Calculations on the (11-20) surface of Sn3C2Ge (space group P3m1) (5.7 Å film) with GGA-PBE yield a near-Fermi-level density of states (DOS, window half-width ≈ 0.2 eV) of 0.329 states/eV per atom. Calculations on NaCl-type indium(III) arsenide with LDA (VWN) yield a near-Fermi-level density of states (DOS, window half-width ≈ 0.2 eV) of 0.608 states/eV per atom and an average electron speed at the Fermi level of 8.235 10⁵ m/s. With GGA-PBE, we obtain for a (10-11) slab of hexagonal aluminum diboride (AlB2) (space group P6/mmm) (film thickness 12.2 Å) a near-Fermi-level density of states (DOS, window half-width ≈ 0.2 eV) of 0.109 states/eV per atom. With GGA-PBE, we obtain for the (10-10) surface of Mo2N (space group P63/mmc) (5.0 Å film) a near-Fermi-level density of states (DOS, window half-width ≈ 0.2 eV) of 0.649 states/eV per atom. Calculations on Ti2HfCN2 (space group Imm2) with GGA-PBEsol yield a near-Fermi-level density of states (DOS, window half-width ≈ 0.2 eV) of 0.360 states/eV per atom. Calculations on a (001) slab of cubic tantalum monocarbide (film thickness 11.1 Å) with GGA-PBEsol yield a near-Fermi-level density of states (DOS, window half-width ≈ 0.2 eV) of 0.325 states/eV per atom. Calculations on IrCoAl2 (space group Fm-3m) with GGA-PBEsol yield a near-Fermi-level density of states (DOS, window half-width ≈ 0.2 eV) of 0.395 states/eV per atom and an average electron speed at the Fermi level of 3.474 10⁵ m/s. Calculations on a (110) slab of cubic PdAsSe (space group P213) (film thickness 8.6 Å) with r²SCAN yield a near-Fermi-level density of states (DOS, window half-width ≈ 0.2 eV) of 0.406 states/eV per atom. Calculations on a (001) slab of MnP-type palladium monosilicide (space group Pnma) (film thickness 12.1 Å) with RPBE yield a near-Fermi-level density of states (DOS, window half-width ≈ 0.2 eV) of 0.422 states/eV per atom. With GGA-PBEsol, we obtain for the (110) surface of fluorite-type PtAl2 (space group Fm-3m) (8.3 Å film) a near-Fermi-level density of states (DOS, window half-width ≈ 0.2 eV) of 0.434 states/eV per atom. Calculations on a (010) slab of monoclinic HfZrIn2 (space group P21/m) (film thickness 10.2 Å) with LDA yield a near-Fermi-level density of states (DOS, window half-width ≈ 0.2 eV) of 0.790 states/eV per atom. With LDA, we obtain for a (110) slab of face-centered cubic cobalt (film thickness 6.2 Å) a near-Fermi-level density of states (DOS, window half-width ≈ 0.2 eV) of 1.289 states/eV per atom, a spin polarization near the Fermi level of -75.21 % and a largest on-site spin moment of 1.818 Bohr magnetons. Calculations on the (11-20) surface of CuInO2 (space group P3m1) (6.9 Å film) with r2SCAN+SOC yield a near-Fermi-level density of states (DOS, window half-width ≈ 0.2 eV) of 0.505 states/eV per atom. Calculations on MnBi2P2I2 (space group R-3m) with rev-vdW-DF2 (remark: doubtful) yield a near-Fermi-level density of states (DOS, window half-width ≈ 0.2 eV) of 0.153 states/eV per atom and a spin polarization near the Fermi level of -15.45 %. With r²SCAN, we obtain for the (010) surface of Ti2CN (space group Pmmn) (6.4 Å film) a near-Fermi-level density of states (DOS, window half-width ≈ 0.2 eV) of 0.282 states/eV per atom. With LDA, we obtain for a (100) film of NiGe (about 8 Å thick) a near-Fermi-level density of states (DOS, window half-width ≈ 0.2 eV) of 0.565 states/eV per atom.